Calculated properties

tetragonal CuSnO₂ (space group P4mm) / DFT-LDA / bulk modulus 46 GPa
Gd2Zn17 (space group R-3m) / DFT (PBE) / net moment 0.74 μB per atom
WTe₂, atomically thin sheet / PBEsol+SOC / calculated band gap 0.88 eV
InGaNSb (space group Pm) / DFT (PBEsol) / volume 21.8 Å³ per atom
Nb5V2C3N4 (space group Imm2) / DFT (PBEsol) / volume 10.2 Å³ per atom
monoclinic Pb₃ZrTi₂O₉ (space group Pm), (001) biaxial strain, ε = +2.25% / DFT (PBEsol) (remark: doubtful) / longest distance from Pb to its first shell of neighbours 2.910 Å
rhombohedral GaAlAsSb (space group R3m) / revPBE / lowest optical phonon at the zone centre (negative if imaginary) 58.45 cm⁻¹
hexagonal TaVN₂ (space group P6̄m2), at a pressure of 6 GPa / SCAN / volume 9.5 Å³ per atom
Ca3BN2Br3 (space group R32), +3% biaxial strain in the (0001) plane, other dimensions held / PET-MAD-S 1.6 (machine-learned potential) / energy relative to the unstrained cell 6.765 meV/atom / mean in-plane stress, positive in tension 1.349 GPa
tetragonal Fe₃Ni₅Zn₂ (space group P4/mmm) / DFT (PBEsol) / net moment 1.01 μB per atom
hexagonal Ge₂Sb₂Te₅, +2% axial strain in the [112̄0] direction / GW (G₀W₀@PBE) / calculated band gap 0.30 eV [lab value: unstrained Ge2Sb2Te5 (hexagonal, P-3m1): optical gap 0.5 eV]
ZnSnN2 (space group R3m), +1% biaxial strain in the (0001) plane / DFT-LDA / energy relative to the unstrained cell 2.605 meV/atom / mean in-plane stress, positive in tension 3.235 GPa
WMoO6, sheet, -1.5% biaxial strain in its plane / DFT (PBE) / energy relative to the unstrained cell 5.892 meV/atom / mean in-plane stress, positive in tension -3.202 N/m
trigonal WMoS₃Se (space group P3m1) / DFT-LDA / volume 17.6 Å³ per atom
lithium niobite (LiNbO₂) / DFT (PBE) / lattice constant a 2.919 Å / lattice constant c 10.52 Å / density 5.640 g/cm³ / mean distance to the nearest neighbour 2.134 Å [lab value: a = 2.906, c = 10.447 Å (hexagonal, X-ray powder diffraction)]
orthorhombic Sb₂SSeI₂ (space group Pmn2₁), [100]–[001] shear strain: +5.4% / GLLB-SC / calculated band gap 2.47 eV
orthorhombic AuCuSn₈ (space group C222), (001) biaxial strain, ε = +0.5% / DFT (PBE) (remark: doubtful) / strain normal to the (001) plane -0.380 %
GaAlN2 (space group Pmc21) / HSE06@PBE / calculated band gap 4.31 eV
trigonal B₆PSb₅ (space group P3m1) / DFT-LDA / calculated smallest direct gap 0.645 eV
tetragonal ScCu₂PS₂ (space group I4/mmm), -2% axial strain in the [100] direction / DFT (PBEsol) / density of states within about 0.2 eV of the Fermi level 0.713 states/eV per atom / energy relative to the unstrained cell 2.552 meV/atom
monoclinic K₂SnBr₆ / HSE06@PBE / calculated band gap 2.86 eV
rhombohedral C₃Si₂ (space group R3m), (0001) biaxial strain, ε = +1.5% / r2SCAN meta-GGA / hole mass (harmonic mean over directions) 0.593 m_e
tetragonal Mg₄ZnO₅ (space group I4/m) / MACE-MPA-0 (machine-learned potential) / shear modulus (Hill average) 101.9 GPa / Young's modulus (Hill average) 250.3 GPa / elastic constant C11 270.9 GPa / elastic constant C12 87.31 GPa / elastic constant C13 102.2 GPa / elastic constant C33 258.1 GPa
tetragonal MgBa₂Ca₂Pd₃O₈ (space group P4/mmm) / DFT (PBE) / calculated band gap 0.00 eV
hexagonal TaNbC₂ (space group P6̄m2), (0001) biaxial strain, ε = +0.8% / DFT-LDA / density of states within about 0.2 eV of the Fermi level 0.421 states/eV per atom / mean Fermi velocity 6.375 10⁵ m/s / energy relative to the unstrained cell 3.076 meV/atom / mean in-plane stress, positive in tension 4.694 GPa
tetragonal Mg₂PdZn (space group P4/mmm), -3% strain along the [110] axis, no transverse cell relaxation / r2SCAN meta-GGA / density of states within about 0.2 eV of the Fermi level 0.282 states/eV per atom
monoclinic Sn₂HfGeSi₂N₈ (space group Pm), (001) biaxial strain, ε = +0.8% / DFT-LDA / energy relative to the unstrained cell 1.264 meV/atom / mean in-plane stress, positive in tension 1.885 GPa
orthorhombic InB₂Sb₃ (space group Imm2) / r2SCAN meta-GGA (remark: doubtful) / density of states within about 0.2 eV of the Fermi level 0.048 states/eV per atom
MgO (space group Fm-3m) / DFT (PBE) / density 3.476 g/cm³ / mean distance to the nearest neighbour 2.127 Å / lattice constant a 4.254 Å / mean distance from the Mg site to its 6 nearest neighbours 2.127 Å [lab value: density 3.58 g/cm³ (magnesia), a = 4.216 Å (rock salt, powder, 298 K, X-ray diffraction)]
trigonal ScInGa₂O₆ (space group P3m1), (0001) biaxial strain, ε = -0.5% / r2SCAN0 / calculated smallest direct gap 4.839 eV
orthorhombic WO₃ (space group Cmcm), -3% axial strain in the [100] direction / DFT (PBE) (remark: doubtful) / hole mass (harmonic mean over directions) 1.657 m_e
orthorhombic CuNiCl₄ (space group Cmmm) / DFT (PBE) / density of states within about 0.2 eV of the Fermi level 0.564 states/eV per atom / spin polarisation near the Fermi level 76.26 % / largest spin moment on one atom 1.192 μB